Calculated properties

Formula & System & Method & Remark & Result \\
\hline
gaseous LuBr3⁻ & doublet, anion of: lutetium tribromide & ωB97X-D3(BJ) & - & Lu–Br interatomic distance (central atom to ligand) 2.601 Å; narrowest Br–Lu–Br angle 113 degrees; maximum Br–Lu–Br valence angle 114 degrees \\
amorphous SiO2 with 4.1 OH per nm² & reaction O-H* + MoOCl4 → O-MoOCl3* + HCl at a full inhibitor layer of butylphosphonic acid (bound by BuPO3H2 + OH* → PC4H10O3* + H2O; 3.4 per nm²), less one molecule per cell,, 1.45 nm² cell & optB88-vdW//r²SCAN+rVV10 & not checked against measurements; one patch of a glass that a learned potential made; the slab has a lower form & ΔE‡ relative to the separated reactants 0.55 eV; energy barrier with respect to the adsorbed state 2.11 eV; E$_{TS}$(inhibited) − E$_{TS}$(uninhibited), each at its best site 0.97 eV; energy of the adsorbed products relative to the separated reactants -0.33 eV; overall energy change of reaction from isolated reactants to isolated products -0.12 eV \\
reaction Mo(PhEt)* → Mo* + PhEt* on Mo(111) & PhEt: ethylbenzene & RPBE//rev-vdW-DF2 & this method puts whole depositions too far uphill & reaction energy E$_{rxn}$, non-interacting separate adsorbates 1.09 eV \\
B4 zinc monoxide & interstitial nitrogen, N↑ − N↓ equivalent to 2 μB at q = +1 and 1 μB at q = 0 & HISS + one-dimensional multiphonon theory with HSE06 coupling & other routes probably dominate; such values missed their lab check badly, and real capture can be far faster & electron capture cross section by direct multiphonon emission at room temperature for the defect in charge state +1 3.8e-17 cm² \\